1. Ta [Im-3m], randomly placed interstitial F atoms, 3.0 per 100 lattice sites, atoms at rest, averaged over directions: PBEsol + Kubo-Greenwood (remark: not checked against measurements) electrical resistivity in the T → 0 limit 16.9 uOhm cm, specific residual resistivity of the defects ρ0/c 5.6 μΩ cm per % of sites
2. cubic Ni3Al [Pm-3m, no. 221], chemical (antisite) disorder, Bragg–Williams S = 0.49 (1 perfect order, 0 complete disorder), ferromagnetic initial moments, no thermal vibrations, orientationally averaged, spin-up and spin-down channels conducting in parallel: LDA + Kubo-Greenwood on PBEsol geometries (remark: not checked against measurements; spin mixing could raise it; spin-orbit coupling, which is left out, would probably raise it; any ferromagnetism of this host is weak, and may not be real) electrical resistivity in the T → 0 limit 65.1 uOhm cm
3. cubic ZrN [Fm-3m, no. 225], random distribution of F on the N sublattice, 2.9 defects per 100 lattice sites, i.e. 6% of the N sublattice, static lattice, directionally averaged: r²SCAN + Kubo-Greenwood on PBEsol geometries electrical resistivity in the T → 0 limit 25.0 uOhm cm, specific residual resistivity of the defects ρ0/c 8.7 μΩ cm per % of sites
4. trigonal Cu2Al3 [P-3m1, no. 164], randomly distributed Cu vacancies, 6.0 defects per 100 lattice sites, i.e. 15% of the Cu sublattice, static lattice, directionally averaged: PBEsol + Kubo-Greenwood electrical resistivity in the T → 0 limit 17.1 uOhm cm, specific residual resistivity of the defects ρ0/c 2.9 μΩ cm per % of sites
5. tetragonal Al3Zr [I4/mmm, no. 139], random distribution of interstitial nitrogen, tetragonal D0_23, ratio of defects to lattice sites 5.8:100, frozen lattice, mean over directions: r²SCAN + Kubo-Greenwood on PBEsol geometries (remark: not checked against measurements; the interstitials may not be on their most stable site) electrical resistivity in the T → 0 limit 83.8 uOhm cm, specific residual resistivity of the defects ρ0/c 15 μΩ cm per % of sites
6. cubic Ir [Fm-3m, no. 225], random distribution of Ta on the Ir sublattice, mean over directions with stationary atoms, 2.9 defects for every 100 sites of the host lattice: r²SCAN + Kubo-Greenwood on PBEsol geometries (remark: spin-orbit coupling, which is left out, would probably raise it) electrical resistivity in the T → 0 limit 8.2 uOhm cm, specific residual resistivity of the defects ρ0/c 2.8 μΩ cm per % of sites
7. hexagonal Ru [P6_3/mmc, no. 194], random distribution of Nb on the Ru sublattice, mean over directions with stationary atoms, 6.2 defects for every 100 sites of the host lattice: r²SCAN + Kubo-Greenwood on PBEsol geometries electrical resistivity in the T → 0 limit 16.4 uOhm cm, specific residual resistivity of the defects ρ0/c 2.6 μΩ cm per % of sites
8. NiSi2 [Fm-3m], randomly placed Al atoms on Si sites, 2.9 per 100 lattice sites, or 4% of the Si sites, atoms at rest, averaged over directions: PBEsol + Kubo-Greenwood (remark: over 15% unsure, as the sampled cells differ; the extrapolation to zero broadening is over 20% unsure) electrical resistivity in the T → 0 limit 6.3 uOhm cm, specific residual resistivity of the defects ρ0/c 2.2 μΩ cm per % of sites